## ordered Cd0.25Hg0.5Zn0.25S (P1, No. 1)
optB88-vdW results
remark: doubtful: it includes the strain energy of another functional's geometry
configurational energy (I-42m ordering taken as zero): 5.822 meV per atom

## Ga4GeSb2Te (Cm, No. 8)
r2SCAN results
configurational energy (I-42m ordering taken as zero): 30.94 meV per atom

## ZnIn2SnP4 (Pmm2, No. 25)
r2SCAN results
configurational energy (I-42m ordering taken as zero): 28.30 meV per atom

## Ag2Li2TiS4 (Aem2, No. 39)
LDA results
remark: doubtful: it includes the strain energy of another functional's geometry
configurational energy (I-42m ordering taken as zero): -24.88 meV per atom